Relaxed structures from a DFT study of Na on Cd's site at the Te core of the Frank partial of interstitial type in CdTe (F-43m)

They can include metastable forms and reference structures, such as a clean host or a free molecule. Learned potentials proposed many of the starting structures, and made any amorphous part.

The defect in the dipole's cell (Cd311NaTe312, charge +1), relaxed in r2SCAN:
624
Lattice="24.1519 -24.6526 0.0031 23.9229 24.6526 -0.1369 0 0 18.5481" pbc="T T T"
Cd 41.641 2.278 -0.114
Te 25.32 3.312 -0.054
Te 33.542 3.312 -0.073
Cd 28.045 4.229 -0.058
Cd 35.853 5.043 -0.069
Te 19.86 7.143 -0.062
Te 28.041 7.085 -0.09
Cd 22.591 8.014 -0.078
Cd 17.4 12.185 -0.076
Cd 30.604 -14.765 -0.03
Te 14.675 -12.539 -0.006
Te 30.62 -11.95 -0.033
Cd 33.388 -11.344 -0.035
Cd 25.295 -10.857 -0.038
Te 33.348 -8.495 -0.034
Cd 12.036 -8.221 0.015
Te 25.333 -8.016 -0.036
Cd 36.125 -7.947 -0.021
Cd 19.941 -7.197 -0.03
Cd 28.037 -7.113 -0.036
Te 36.074 -5.071 0.019
Te 28.099 -4.264 -0.033
Cd 30.841 -3.431 -0.025
Cd 22.671 -3.315 -0.037
Te 30.859 -0.546 0.001
Cd 33.586 0.348 -0.022
Cd 25.386 0.462 -0.047
Te 17.042 3.353 0.041
Cd 19.792 4.27 -0.028
Te 11.842 8.54 0.012
Cd 14.68 8.776 -0.03
Te 14.621 11.638 -0.045
Te 12.167 -5.383 0.088
Cd 17.28 0.426 0.148
Cd 14.662 -3.976 0.18
Cd 11.836 5.781 0.263
Na 12.059 0.076 0.504
Te 14.838 -1.086 0.924
Cd 37.729 1.983 1.067
Cd 40.486 -1.375 1.999
Te 8.031 1.478 2.021
Te 43.106 -2.347 2.098
Cd 45.485 2.392 2.116
Cd 39.952 5.763 2.143
Cd 24.097 23.219 2.13
Te 40.225 -5.812 2.177
Cd 42.975 -5.152 2.159
Te 40.337 1.408 2.196
Cd 5.341 2.386 2.186
Te 12.854 4.065 2.195
Cd 32.139 4.271 2.242
Te 37.392 4.515 2.229
Te 23.964 7.09 2.243
Te 32.097 7.174 2.205
Cd 26.673 8.014 2.229
Cd 34.553 8.666 2.153
Te 26.714 10.861 2.207
Te 18.627 11.069 2.242
Te 34.671 11.513 2.175
Cd 21.359 11.858 2.224
Cd 29.382 11.868 2.193
Te 21.39 14.693 2.195
Te 29.419 14.72 2.178
Cd 24.08 15.592 2.185
Cd 32.001 15.91 2.184
Cd 16.072 16.027 2.213
Te 24.077 18.424 2.157
Cd 26.727 19.401 2.161
Te 24.196 -23.262 2.253
Te 21.379 -19.445 2.282
Cd 24 -18.423 2.275
Te 16.001 -16.071 2.302
Te 31.912 -15.747 2.283
Te 23.95 -15.598 2.28
Cd 18.597 -14.907 2.287
Cd 26.607 -14.639 2.274
Te 34.676 -12.357 2.306
Te 18.639 -12.07 2.294
Cd 13.277 -11.801 2.325
Te 26.623 -11.81 2.283
Cd 21.255 -10.942 2.287
Cd 29.323 -10.935 2.282
Te 37.414 -9.052 2.291
Te 21.309 -8.091 2.291
Te 29.354 -8.101 2.286
Cd 15.987 -7.757 2.311
Cd 32.106 -7.364 2.282
Cd 23.981 -7.089 2.287
Te 8.114 -5.913 2.303
Te 16.205 -4.901 2.32
Te 32.134 -4.497 2.294
Te 24.033 -4.238 2.286
Cd 18.683 -3.435 2.302
Cd 26.742 -3.318 2.29
Te 2.812 -2.416 2.291
Te 10.701 -1.885 2.322
Cd 7.96 -1.36 2.262
Te 34.887 -0.886 2.34
Te 18.794 -0.548 2.322
Te 26.758 -0.464 2.289
Cd 29.485 0.431 2.318
Cd 21.441 0.515 2.298
Te 29.44 3.295 2.264
Te 21.208 3.355 2.288
Cd 23.946 4.246 2.273
Cd 15.641 4.594 2.288
Te 5.041 5.198 2.255
Cd 7.676 6.105 2.283
Te 15.825 7.5 2.273
Cd 18.583 8.215 2.26
Cd 13.33 12.739 2.276
Te 13.411 -8.961 2.353
Cd 10.67 -4.706 2.381
Cd 34.917 -3.822 2.354
Cd 10.526 9.475 2.362
Te 14.71 -1.032 3.724
Cd 37.064 0.023 3.992
Te 39.042 -2.049 4.326
Cd 44.369 -1.418 4.428
Te 44.278 1.39 4.443
Cd 11.773 5.46 4.402
Te 22.844 22.234 4.448
Cd 25.475 -22.237 4.532
Cd 38.902 -4.834 4.495
Cd 14.69 -3.899 4.452
Cd 17.2 0.387 4.479
Te 3.97 1.428 4.47
Cd 9.053 2.324 4.496
Cd 41.624 2.277 4.546
Te 41.378 5.077 4.472
Te 28.046 7.088 4.548
Te 35.953 7.905 4.472
Cd 30.723 8.101 4.525
Cd 38.483 9.253 4.49
Te 22.665 10.858 4.541
Te 30.757 10.975 4.511
Cd 25.36 11.786 4.527
Cd 33.29 12.315 4.499
Te 25.401 14.628 4.503
Te 17.354 14.989 4.533
Cd 28.062 15.616 4.5
Cd 20.099 15.696 4.513
Te 20.107 18.514 4.478
Te 28.056 18.456 4.479
Cd 22.787 19.405 4.478
Te 25.29 -19.414 4.586
Cd 20.065 -18.523 4.607
Cd 27.926 -18.448 4.581
Te 19.993 -15.709 4.611
Te 27.91 -15.629 4.588
Cd 30.589 -14.759 4.58
Cd 22.623 -14.66 4.604
Te 14.688 -12.556 4.636
Te 30.617 -11.945 4.6
Te 22.623 -11.826 4.61
Cd 17.254 -11.297 4.637
Cd 33.378 -11.31 4.62
Cd 25.294 -10.855 4.604
Te 9.501 -9.492 4.633
Te 33.346 -8.471 4.608
Te 25.334 -8.014 4.61
Cd 36.128 -7.942 4.615
Cd 19.948 -7.202 4.62
Cd 28.038 -7.112 4.608
Cd 6.732 -5.097 4.62
Te 20.013 -4.338 4.639
Te 28.098 -4.262 4.614
Cd 30.842 -3.433 4.614
Cd 22.682 -3.318 4.617
Te 6.735 -2.273 4.618
Cd 4.062 -1.389 4.606
Te 22.701 -0.461 4.644
Te 30.857 -0.546 4.646
Cd 33.583 0.349 4.621
Cd 25.41 0.465 4.629
Te 16.985 3.346 4.56
Te 25.331 3.314 4.594
Te 33.541 3.313 4.566
Cd 28.054 4.234 4.585
Cd 19.739 4.258 4.588
Cd 35.85 5.048 4.569
Te 8.979 5.122 4.576
Te 19.858 7.134 4.576
Cd 22.588 8.008 4.565
Te 11.835 8.297 4.604
Cd 14.639 8.74 4.579
Te 14.586 11.599 4.594
Cd 17.366 12.159 4.557
Te 17.373 -8.448 4.658
Cd 12.025 -8.122 4.664
Te 12.149 -5.274 4.704
Te 36.077 -5.066 4.658
Cd 11.244 -1.121 4.872
Te 11.812 1.67 4.925
Cd 37.711 1.988 5.67
Cd 40.476 -1.376 6.646
Te 43.095 -2.348 6.746
Te 7.692 1.372 6.739
Cd 45.539 2.388 6.745
Te 40.219 -5.813 6.813
Cd 42.968 -5.153 6.799
Te 16.011 -4.646 6.846
Te 40.303 1.406 6.843
Cd 5.08 2.426 6.844
Cd 39.941 5.764 6.786
Te 32.1 7.177 6.845
Cd 34.556 8.674 6.794
Te 26.717 10.858 6.844
Te 34.683 11.523 6.814
Cd 29.384 11.875 6.829
Te 21.39 14.689 6.83
Te 29.436 14.73 6.815
Cd 24.081 15.588 6.821
Cd 32.015 15.945 6.808
Cd 16.067 16.025 6.848
Te 24.088 18.42 6.795
Cd 26.738 19.399 6.797
Cd 24.105 23.237 6.758
Te 24.259 -23.244 6.871
Te 21.386 -19.449 6.921
Te 29.208 -19.417 6.902
Cd 24.005 -18.428 6.907
Te 31.902 -15.732 6.894
Te 23.957 -15.602 6.919
Cd 18.595 -14.915 6.938
Cd 26.616 -14.645 6.912
Te 34.681 -12.404 6.911
Cd 13.285 -11.77 6.943
Te 26.624 -11.815 6.921
Cd 21.259 -10.936 6.936
Cd 29.322 -10.94 6.92
Te 37.41 -9.056 6.927
Te 21.307 -8.087 6.949
Te 29.356 -8.104 6.926
Cd 15.938 -7.518 6.912
Cd 32.106 -7.354 6.929
Cd 23.979 -7.09 6.934
Te 8.16 -5.874 6.933
Te 32.137 -4.489 6.936
Te 24.028 -4.239 6.948
Cd 18.579 -3.376 6.906
Cd 26.737 -3.322 6.938
Te 2.818 -2.415 6.911
Te 18.498 -0.495 6.871
Cd 21.208 0.474 6.898
Te 21.157 3.334 6.905
Te 29.442 3.295 6.907
Cd 23.902 4.222 6.901
Cd 32.141 4.275 6.882
Te 37.386 4.507 6.867
Cd 7.715 6.13 6.884
Te 23.959 7.072 6.88
Te 15.803 7.477 6.904
Cd 26.667 8.008 6.866
Cd 18.577 8.21 6.892
Cd 10.53 9.409 6.891
Te 18.621 11.062 6.875
Cd 21.355 11.853 6.857
Cd 13.325 12.738 6.917
Te 15.996 -16.07 6.95
Te 18.649 -12.079 6.959
Te 13.437 -8.924 6.957
Cd 10.694 -4.566 7.049
Cd 34.921 -3.812 6.993
Cd 8.072 -1.442 6.959
Te 34.9 -0.874 6.98
Te 26.764 -0.469 6.957
Cd 29.489 0.431 6.967
Cd 15.911 4.529 6.951
Te 12.973 4.68 7.052
Te 10.794 -1.776 7.465
Te 12.011 2.106 7.644
Cd 37.061 0.036 8.659
Te 14.548 -0.899 8.794
Cd 9.188 2.507 8.766
Te 39.029 -2.054 8.969
Cd 38.899 -4.84 9.135
Cd 44.386 -1.42 9.064
Te 44.289 1.389 9.056
Te 41.385 5.076 9.105
Te 35.958 7.911 9.111
Cd 38.478 9.287 9.128
Te 30.754 10.972 9.147
Cd 33.285 12.314 9.13
Te 25.406 14.628 9.14
Cd 28.067 15.615 9.133
Cd 20.118 15.711 9.149
Te 20.12 18.527 9.114
Te 28.067 18.453 9.116
Cd 22.801 19.414 9.111
Te 22.864 22.242 9.081
Cd 25.444 -22.236 9.22
Te 25.289 -19.412 9.225
Cd 20.071 -18.521 9.244
Cd 27.924 -18.442 9.221
Te 27.922 -15.625 9.229
Cd 30.61 -14.772 9.227
Cd 22.627 -14.661 9.239
Te 30.623 -11.957 9.233
Cd 33.389 -11.345 9.23
Cd 17.228 -11.219 9.249
Cd 25.297 -10.857 9.243
Te 33.349 -8.496 9.237
Te 17.317 -8.362 9.238
Cd 19.913 -7.16 9.249
Cd 28.037 -7.113 9.245
Te 19.931 -4.293 9.247
Cd 14.642 -3.749 9.157
Cd 22.618 -3.31 9.246
Cd 4.045 -1.404 9.233
Te 22.591 -0.452 9.234
Cd 17.058 0.336 9.236
Cd 25.322 0.453 9.249
Te 3.927 1.414 9.189
Cd 41.636 2.277 9.165
Te 25.305 3.305 9.222
Te 33.542 3.314 9.206
Cd 28.032 4.224 9.218
Cd 19.755 4.26 9.233
Cd 35.851 5.05 9.208
Te 9.051 5.242 9.198
Te 19.862 7.138 9.209
Te 28.037 7.081 9.186
Cd 22.59 8.011 9.196
Cd 30.714 8.097 9.161
Cd 14.687 8.775 9.233
Te 22.667 10.86 9.176
Te 14.624 11.64 9.227
Cd 25.362 11.786 9.162
Cd 17.403 12.188 9.196
Te 17.372 15.014 9.168
Te 19.996 -15.708 9.258
Te 14.676 -12.518 9.271
Te 22.627 -11.828 9.254
Te 9.495 -9.495 9.262
Cd 12.038 -8.176 9.281
Te 25.333 -8.017 9.253
Cd 36.126 -7.948 9.252
Te 12.21 -5.34 9.307
Cd 6.757 -5.13 9.265
Te 36.074 -5.073 9.292
Te 28.097 -4.265 9.258
Cd 30.839 -3.432 9.256
Te 6.71 -2.307 9.265
Te 30.857 -0.547 9.292
Cd 33.583 0.35 9.26
Te 17.021 3.333 9.28
Te 11.849 8.55 9.27
Cd 11.818 5.794 9.509
Cd 37.726 1.989 10.343
Te 8.032 1.541 11.232
Cd 40.478 -1.375 11.276
Cd 13.655 -1.017 11.336
Cd 42.973 -5.151 11.434
Te 43.097 -2.346 11.376
Cd 5.33 2.393 11.422
Cd 45.488 2.385 11.388
Cd 39.953 5.776 11.417
Cd 34.551 8.677 11.428
Cd 32.029 15.942 11.449
Te 24.097 18.429 11.432
Cd 26.75 19.402 11.435
Cd 24.122 23.218 11.405
Te 24.2 -23.265 11.517
Cd 24.009 -18.43 11.546
Te 31.917 -15.754 11.538
Cd 26.615 -14.644 11.545
Te 40.224 -5.811 11.451
Te 15.978 -4.664 11.519
Cd 8.026 -1.25 11.5
Te 40.333 1.409 11.474
Te 21.167 3.331 11.549
Te 29.429 3.291 11.54
Te 12.867 4.127 11.466
Cd 23.908 4.225 11.542
Cd 32.13 4.271 11.517
Te 37.395 4.522 11.503
Cd 15.652 4.614 11.509
Te 5.049 5.204 11.527
Cd 7.694 6.094 11.533
Te 23.955 7.075 11.518
Te 32.096 7.176 11.48
Te 15.839 7.52 11.543
Cd 26.663 8.01 11.503
Cd 18.596 8.225 11.526
Te 26.719 10.86 11.481
Te 18.638 11.079 11.515
Te 34.677 11.527 11.45
Cd 21.369 11.865 11.496
Cd 29.386 11.88 11.466
Cd 13.334 12.741 11.547
Te 21.401 14.699 11.469
Te 29.445 14.737 11.451
Cd 24.092 15.597 11.458
Cd 16.074 16.029 11.486
Te 21.388 -19.452 11.557
Te 16.002 -16.057 11.576
Te 23.96 -15.605 11.554
Cd 18.589 -14.869 11.566
Te 34.678 -12.347 11.575
Te 18.623 -12.029 11.574
Cd 13.276 -11.759 11.594
Te 26.632 -11.816 11.556
Cd 21.247 -10.919 11.563
Cd 29.331 -10.94 11.55
Te 37.417 -9.05 11.564
Te 13.414 -8.914 11.62
Te 21.284 -8.067 11.569
Te 29.36 -8.107 11.559
Cd 15.924 -7.532 11.553
Cd 32.111 -7.368 11.556
Cd 23.962 -7.083 11.564
Te 8.209 -5.874 11.568
Cd 10.772 -4.609 11.614
Te 32.139 -4.502 11.569
Te 23.996 -4.231 11.567
Cd 34.92 -3.824 11.628
Cd 18.541 -3.391 11.574
Cd 26.712 -3.322 11.568
Te 2.84 -2.414 11.568
Te 10.858 -1.762 11.64
Te 34.891 -0.888 11.615
Te 18.492 -0.502 11.57
Te 26.72 -0.468 11.572
Cd 29.455 0.427 11.596
Cd 21.205 0.471 11.557
Cd 10.526 9.488 11.614
Cd 37.063 0.026 13.269
Te 39.037 -2.05 13.604
Cd 44.371 -1.418 13.699
Te 3.974 1.421 13.718
Te 44.282 1.39 13.718
Cd 8.94 2.394 13.728
Te 41.382 5.078 13.742
Cd 11.79 5.525 13.655
Te 35.956 7.913 13.743
Te 28.1 18.473 13.748
Cd 22.793 19.408 13.746
Te 22.846 22.236 13.713
Cd 25.477 -22.247 13.798
Cd 27.927 -18.447 13.849
Cd 30.597 -14.761 13.835
Cd 38.903 -4.835 13.77
Cd 41.629 2.278 13.819
Te 33.542 3.313 13.837
Te 16.985 3.376 13.828
Cd 35.849 5.055 13.84
Te 28.037 7.08 13.822
Cd 22.591 8.011 13.838
Cd 30.714 8.097 13.797
Cd 14.646 8.754 13.844
Cd 38.482 9.276 13.759
Te 22.672 10.861 13.814
Te 30.753 10.973 13.785
Cd 25.367 11.793 13.799
Cd 17.375 12.167 13.828
Cd 33.284 12.313 13.772
Te 25.417 14.636 13.776
Te 17.361 14.996 13.806
Cd 28.079 15.631 13.769
Cd 20.105 15.701 13.785
Te 20.113 18.519 13.751
Te 25.295 -19.421 13.859
Cd 20.069 -18.521 13.873
Te 19.998 -15.707 13.871
Te 27.918 -15.629 13.861
Cd 22.629 -14.659 13.871
Te 14.688 -12.529 13.901
Te 30.622 -11.947 13.87
Te 22.627 -11.826 13.873
Cd 33.383 -11.313 13.896
Cd 17.225 -11.196 13.892
Cd 25.298 -10.857 13.873
Te 9.49 -9.492 13.914
Te 33.35 -8.474 13.883
Te 17.298 -8.336 13.899
Cd 12.013 -8.137 13.939
Te 25.334 -8.017 13.874
Cd 36.131 -7.944 13.889
Cd 19.907 -7.166 13.889
Cd 28.039 -7.117 13.877
Cd 6.787 -5.089 13.868
Te 36.078 -5.069 13.932
Te 19.924 -4.298 13.896
Te 28.096 -4.268 13.877
Cd 14.654 -3.912 13.906
Cd 30.84 -3.437 13.884
Cd 22.614 -3.311 13.884
Te 6.839 -2.254 13.853
Cd 4.143 -1.397 13.859
Te 14.568 -1.049 13.934
Te 30.855 -0.551 13.909
Te 22.581 -0.453 13.891
Cd 33.581 0.349 13.89
Cd 17.09 0.437 13.883
Cd 25.316 0.45 13.887
Te 25.306 3.303 13.863
Cd 28.033 4.223 13.857
Cd 19.748 4.263 13.855
Te 8.987 5.186 13.863
Te 19.86 7.139 13.85
Te 11.835 8.35 13.875
Te 14.595 11.612 13.868
Te 12.124 -5.288 13.999
Te 11.688 1.792 14.096
Cd 11.533 -1.059 14.249
Cd 37.714 1.993 14.941
Cd 40.477 -1.375 15.918
Te 43.096 -2.347 16.017
Te 7.645 1.39 15.992
Cd 45.549 2.387 16.017
Cd 24.119 23.239 16.013
Te 24.271 -23.242 16.147
Te 40.221 -5.812 16.087
Cd 42.97 -5.152 16.071
Te 2.836 -2.407 16.146
Te 40.306 1.407 16.114
Cd 5.02 2.423 16.113
Te 37.388 4.512 16.135
Cd 39.944 5.769 16.054
Te 32.099 7.175 16.114
Cd 26.665 8.008 16.139
Cd 34.555 8.672 16.065
Te 26.717 10.858 16.118
Te 18.62 11.064 16.149
Te 34.682 11.521 16.086
Cd 21.356 11.854 16.128
Cd 29.383 11.878 16.103
Te 21.394 14.69 16.102
Te 29.436 14.734 16.091
Cd 24.085 15.591 16.089
Cd 16.07 16.027 16.122
Cd 32.013 15.953 16.091
Te 24.096 18.424 16.061
Cd 26.747 19.406 16.055
Te 21.387 -19.45 16.188
Te 29.195 -19.418 16.179
Cd 24.006 -18.429 16.174
Te 15.997 -16.066 16.213
Te 31.896 -15.698 16.174
Te 23.962 -15.603 16.187
Cd 18.592 -14.904 16.186
Cd 26.621 -14.647 16.184
Te 34.683 -12.397 16.194
Te 18.642 -12.067 16.181
Cd 13.286 -11.776 16.217
Te 26.627 -11.817 16.192
Cd 21.257 -10.935 16.193
Cd 29.326 -10.945 16.192
Te 37.412 -9.053 16.203
Te 13.436 -8.928 16.235
Te 21.302 -8.085 16.189
Te 29.358 -8.108 16.196
Cd 15.933 -7.512 16.245
Cd 32.107 -7.356 16.203
Cd 23.975 -7.09 16.192
Te 8.162 -5.861 16.221
Te 32.139 -4.492 16.206
Te 24.022 -4.239 16.184
Cd 18.56 -3.39 16.228
Cd 26.733 -3.325 16.195
Te 34.902 -0.875 16.247
Te 18.441 -0.496 16.249
Te 26.756 -0.471 16.184
Cd 29.482 0.43 16.223
Cd 21.176 0.469 16.211
Te 21.152 3.33 16.182
Te 29.439 3.294 16.173
Cd 23.901 4.218 16.178
Cd 32.138 4.273 16.151
Cd 15.964 4.53 16.224
Cd 7.683 6.171 16.151
Te 23.956 7.069 16.155
Te 15.795 7.483 16.182
Cd 18.579 8.212 16.165
Cd 10.529 9.417 16.179
Cd 13.328 12.742 16.191
Te 15.979 -4.634 16.301
Cd 34.922 -3.813 16.265
Cd 8.046 -1.408 16.26
Te 13.039 4.774 16.318
Cd 10.712 -4.589 16.352
Te 10.772 -1.777 16.764
Te 11.839 2.293 16.784
Cd 37.064 0.034 17.927
Cd 8.907 2.608 18.101
Te 39.033 -2.054 18.243
Cd 44.392 -1.419 18.332
Te 44.295 1.39 18.329
Te 22.872 22.243 18.337
Cd 38.9 -4.839 18.409
Te 41.384 5.076 18.374
Te 35.956 7.903 18.381
Cd 30.719 8.096 18.432
Cd 38.479 9.268 18.398
Te 30.751 10.97 18.421
Cd 25.358 11.784 18.434
Cd 33.282 12.305 18.402
Te 25.395 14.625 18.413
Te 17.371 15.011 18.442
Cd 28.055 15.61 18.405
Cd 20.117 15.709 18.421
Te 28.038 18.448 18.387
Te 20.12 18.526 18.385
Cd 22.801 19.415 18.377
Cd 25.439 -22.23 18.506
Te 25.279 -19.407 18.502
Cd 20.07 -18.52 18.508
Cd 27.914 -18.439 18.5
Te 19.993 -15.707 18.509
Te 27.918 -15.623 18.509
Cd 22.625 -14.663 18.504
Te 22.625 -11.829 18.513
Cd 17.246 -11.291 18.507
Te 9.482 -9.505 18.545
Te 17.362 -8.439 18.501
Cd 6.717 -5.123 18.528
Te 19.998 -4.33 18.499
Te 6.65 -2.303 18.522
Cd 3.992 -1.394 18.498
Te 22.668 -0.457 18.476
Te 3.926 1.425 18.488
Te 9.042 5.319 18.478
Te 22.662 10.861 18.45
